First-principles data

Crystal, Symmetry, System, Method, Remark, Result
CsCl-type AgCd, -, +2.25% biaxial strain in the (001) plane, GGA-PBEsol, doubtful, strain-induced change in total energy 1.145 meV/atom
LaFeCuAl5, "Imm2, #44", -, r²SCAN, -, enthalpy of formation -0.34 eV atom⁻¹